A 2D sheet of Bi3SbTe6 (space group Cm) (3 layers) was studied in PBE+D3(BJ), where its cleavage energy equals 0.44 J/m2. Within LDA, a 2D sheet of In6TeSe2S3 (space group Cm) (1 layer) (remark: doubtful: it includes the strain energy of another functional's geometry) is found to have a cleavage energy of 0.26 J/m2. A 2D sheet of BiSbSeTe2 (space group R3m) (3 layers) was studied in PBE+D3(BJ), where its cleavage energy equals 0.45 J/m2. Within rev-vdW-DF2, a sheet of InBr (space group Cmcm) (2 layers) is found to have a cleavage energy of 0.33 J/m2. Within PBE+D3(BJ), a 2D sheet of NbOI2 (space group C2) (1 layer) is found to have a cleavage energy of 0.29 J/m2. A 2D sheet of CrMnP2S6 (space group C2) (1 layer) was studied in rev-vdW-DF2, where its cleavage energy equals 0.32 J/m2. Within PET-OMAD-S+D3(BJ) (machine-learned potential), a 2D sheet of ordered In0.5Ga0.5Se (space group Cm) (2 layers) is found to have a cleavage energy of 0.48 J/m2. Within MACE-MPA-0+D3(BJ) (machine-learned potential), a 2D sheet of ordered Sn0.75Si0.25S2 (space group C2/m) (1 layer) is found to have a cleavage energy of 0.36 J/m2. Within PBE+D3(BJ), a 2D sheet of 2H-TaS2 (4 layers) is found to have a cleavage energy of 0.55 J/m2. Within r2SCAN+D3(BJ), a 2D sheet of AsPTe3 (space group C2/m) (2 layers) (remark: doubtful) is found to have a cleavage energy of 0.46 J/m2. Within PBE+D3(BJ), a 2D sheet of BiNbC2 (space group R3m) (1 layer) is found to have a cleavage energy of 0.51 J/m2. A 2D sheet of BiSbTe3 (space group R3m) (1 layer) was studied in PBE+D3(BJ), where its cleavage energy equals 0.47 J/m2. Within MACE-MPA-0+D3(BJ) (machine-learned potential), a 2D sheet of ordered GaTe0.5Se0.5 (space group R3m) (3 layers) is found to have a cleavage energy of 0.37 J/m2. Within r2SCAN+D3(BJ), a sheet of MoSSe (space group P3m1) (5 layers) is found to have a cleavage energy of 0.49 J/m2. Within PBE+D3(BJ), a 2D sheet of o-SiP2 (space group Pbam) (1 layer) is found to have a cleavage energy of 0.44 J/m2. Within PBE+D3(BJ), a 2D sheet of MoSeTe (space group P-3m1) (4 layers) is found to have a cleavage energy of 0.66 J/m2. Within PET-OMat-S+D3(BJ) (machine-learned potential), a 2D sheet of SnPt3S8 (space group P-3m1) (2 layers) is found to have a cleavage energy of 0.50 J/m2. Within PET-OMAD-S+D3(BJ) (machine-learned potential), a sheet of WSSe (space group R3m) (4 layers) is found to have a cleavage energy of 0.97 J/m2. Within PBE+D3(BJ), a 2D sheet of ordered WS0.5Se1.5 (space group P2/m) (1 layer) is found to have a cleavage energy of 0.57 J/m2. A 2D sheet of HfSSe (space group Cm) (1 layer) was studied in r2SCAN+D3(BJ), where its cleavage energy equals 0.32 J/m2. A 2D sheet of HfTe3 (space group P21/m) (2 layers) was studied in PBE+D3(BJ) (remark: doubtful), where its cleavage energy equals 0.72 J/m2. A 2D sheet of HfSn3S8 (space group C2/m) (2 layers) was studied in r2SCAN+D3(BJ), where its cleavage energy equals 0.31 J/m2. A sheet of Hf2ZrS6 (space group C2/m) (2 layers) was studied in PET-OMat-S+D3(BJ) (machine-learned potential), where its cleavage energy equals 0.43 J/m2. A 2D sheet of TiSTe (space group P3m1) (4 layers) was studied in rVV10, where its cleavage energy equals 0.43 J/m2.